Q: What does transition-state theory on HSE06-D3(BJ)//r²SCAN+rVV10 give for the reaction Ru(CO)3(tmm·H)* + H2 → RuH(CO)3(tmm·H)* + H* (with that H on an atom that held the fragment) on amorphous MoO3 with 4.1 OH per nm² (a model of molybdenum's native oxide), carrying the product of O-H* + Ru(tmm)(CO)3 → O-Ru(CO)3(tmm·H)* (1.46 nm² cell, gas at 10 Pa) (remark: not checked against measurements; a lower path may exist; its electronic state is in doubt; one patch of a glass that a learned potential made; the path was followed in a higher electronic state; the product can fall back, so it assumes a further step that takes 1 s; with estimated vibrations)?
A: The base-10 logarithm of the per-site net rate in s⁻¹ at 150 °C, assuming no competing reactions is -16.9, the base-10 logarithm of the per-site net rate in s⁻¹ at 250 °C, assuming no competing reactions is -15.6, the base-10 logarithm of the per-site net rate in s⁻¹ at 350 °C, assuming no competing reactions is -14.9 and the base-10 logarithm of the per-site net rate in s⁻¹ at 450 °C, assuming no competing reactions is -14.4.

Task: estimate the transition-state theory on optB88-vdW//r²SCAN+rVV10 result for the reaction O-H* + MoCl5 → O-MoCl4* + HCl on aminated m-HfO2(001) with 3.8 bridging NH2/nm² and 3.8 bridging OH/nm² (A = 1.06 nm², P = 10 Pa) (remark: not checked against measurements; the slab has a lower form; with estimated vibrations).
Answer: kB T² d ln k_des/dT for the gaseous product at 250 °C 0.31 eV and log10 of the desorption rate constant of the gaseous product in s⁻¹ at 250 °C 12.6

Q: What does optB88-vdW//r²SCAN+rVV10 give for the reaction O-[C10H23Si]* + MoO2Cl2 → O-MoOCl2(O[C10H23Si])* at a full inhibitor layer of (dimethylamino)dimethyl(octyl)silane (bound by SiMe2(nOct)(NMe2) + H* → SiC10H23* + C2H7N; 2.8 per nm²) on a-SiO2 with a surface OH coverage of 4.1 per nm² (cell footprint 1.45 nm²) (remark: not checked against measurements; an unconfirmed saddle; one patch of a glass that a learned potential made; the slab has a lower form)?
A: The transition-state level, with the zero of energy at the separated reactants is 1.25 eV and the transition-state energy relative to the adsorbed state is 2.09 eV.

Task: estimate the r²SCAN+rVV10 result for the reaction RuO4 → RuO3* + O* at a full inhibitor layer of methanesulfonic acid (bound by MeSO3H → CH3SO3* + ½ H2; 5.6 per nm²) on clean (100) surface of TiN (cell footprint 1.78 nm²) (remark: not checked against measurements; from a constrained structure, not a true saddle; its electronic state is in doubt).
Answer: transition-state level, with the zero of energy at the separated reactants 3.26 eV and inhibitor-induced shift in transition-state energy (inhibited minus uninhibited surface, each at its best site) 10.25 eV

Task: estimate the r²SCAN+rVV10 result for the reaction AlEt3 → C6H14Al* + H* (by C-H scission; AlEt3 = triethylaluminium) at a full inhibitor layer of aniline (bound by aniline → C6H6N* + ½ H2; 5.4 per nm²), less one molecule per cell, on clean copper (111) surface (cell footprint 1.48 nm²).
Answer: reacting C-H distance at the transition state 2.39 Å, reacting H-Cu distance at the transition state 1.72 Å and reacting C-Cu distance at the transition state 2.60 Å

Task: estimate the transition-state theory on optB88-vdW//r²SCAN+rVV10 result for the reaction Ru(tmm)(CO)3 → Ru(tmm)(CO)2* + CO* (Ru(tmm)(CO)3 = tricarbonyl(trimethylenemethane)ruthenium) at a full inhibitor layer of phenol (bound by phenol → C6H5O* + ½ H2; 2.5 per nm²) on clean ruthenium (0001) surface (A = 1.57 nm², P = 10 Pa) (remark: not checked against measurements; from a constrained structure, not a true saddle; the inhibitors move aside, over an unknown barrier; the product can fall back, so it assumes a further step that takes 1 s; the top may be a constrained point on the way into the layer; with estimated vibrations).
Answer: base-10 logarithm of the per-site net rate in s⁻¹ at 150 °C, assuming no competing reactions -12.3, base-10 logarithm of the per-site net rate in s⁻¹ at 250 °C, assuming no competing reactions -12.7 and base-10 logarithm of the per-site net rate in s⁻¹ at 350 °C, assuming no competing reactions -12.9

Q: What does RPBE//r²SCAN+rVV10 give for the reaction Hf(MeCp)2Me(OMe) → C14H19HfO* + H* (by C-H scission; Hf(MeCp)2Me(OMe) = methoxo(methyl)bis(methylcyclopentadienyl)hafnium) on clean (110) surface of NiAl (cell footprint 0.92 nm²) (remark: not checked against measurements)?
A: The ΔEr for forming the adsorbed products from the non-interacting reactants is 1.10 eV.

Q: What does transition-state theory on ωB97M-V//r²SCAN+rVV10 give for the reaction Ru(tmm)(CO)3 → RuC7H6O3* (in which the surface's O-H bond parts; Ru(tmm)(CO)3 = tricarbonyl(trimethylenemethane)ruthenium) at a full inhibitor layer of (dimethylamino)trimethylsilane (bound by SiMe3(NMe2) + H* → SiC3H9* + C2H7N; 2.8 per nm²), less one molecule per cell, on hydroxyl-covered wurtzite ZnO(0001) (bridging OH coverage 5.6 nm⁻²) (A = 1.44 nm², P = 10 Pa) (remark: not checked against measurements; other bonds change too; the polar slab has an unscreened field; the product can fall back, so it assumes a further step that takes 1 s; with estimated vibrations)?
A: The base-10 logarithm of the per-site net rate in s⁻¹ at 150 °C, assuming no competing reactions is -3.8, the base-10 logarithm of the per-site net rate in s⁻¹ at 250 °C, assuming no competing reactions is -6.0 and the base-10 logarithm of the per-site net rate in s⁻¹ at 350 °C, assuming no competing reactions is -7.5.

Task: estimate the r²SCAN+rVV10 result for the reaction [C4H7O]* + Mo(cht)(CO)3 → [C4H7O]Mo(cht)(CO)2* + CO (Mo(cht)(CO)3 = tricarbonyl(cycloheptatriene)molybdenum) at a full inhibitor layer of butanal (bound by butanal → C4H7O* + ½ H2; 4.0 per nm²) on clean tungsten (110) surface (cell footprint 1.48 nm²) (remark: a spectator ligand has slipped on or left its metal; an unconfirmed saddle).
Answer: net Bader charge of the reacting O atom at the TS -1.20 e, net Bader charge of the reacting Mo atom at the TS 1.45 e and net Bader charge of the reacting C atom at the TS 0.19 e

Q: What does transition-state theory on rev-vdW-DF2//r²SCAN+rVV10 give for tricarbonyl(trimethylenemethane)ruthenium adsorbed on a full inhibitor layer of aniline (bound by aniline → C6H6N* + H*; 2.7 per nm²) on bare amorphous Al2O3 (1.11 nm² cell) (remark: not checked against measurements; one patch of a glass that a learned potential made; with estimated vibrations)?
A: The activation energy for molecular desorption from the Arrhenius equation at 250 °C is 0.76 eV, the 150 °C rate constant for desorption as the intact molecule, as log10(k/s⁻¹) is 8.5, the 250 °C rate constant for desorption as the intact molecule, as log10(k/s⁻¹) is 10.3 and the 350 °C rate constant for desorption as the intact molecule, as log10(k/s⁻¹) is 11.4.

Q: What does r²SCAN+rVV10 give for H2 adsorbed on Cu2O(100) with 5.6 bridging OH per nm² (a model of copper's native oxide), carrying the product of CoCp(CO)2 → C7H4CoO2* + H* (by C-H scission) (cell footprint 1.43 nm²) (remark: not checked against measurements; the precursor's own reaction is doubtful)?
A: The non-dissociative adsorption energy (negative if bound) is -0.10 eV.

Q: What does optB88-vdW//r²SCAN+rVV10 give for the reaction C7H15F3NSi* → CH2* + C6H13F3NSi* at a full inhibitor layer of (dimethylamino)dimethyl(3,3,3-trifluoropropyl)silane (bound by SiMe2(C2H4CF3)(NMe2) → SiC7H15NF3* + ½ H2; 2.0 per nm²) on clean molybdenum (110) surface (cell footprint 1.54 nm²) (remark: r2SCAN+rVV10 missed its lab check on layers' densities and losses; the products may lie far above their lowest places; the reference surface relaxed to a lower form)?
A: The ΔE_rxn (adsorbed products) is -0.12 eV.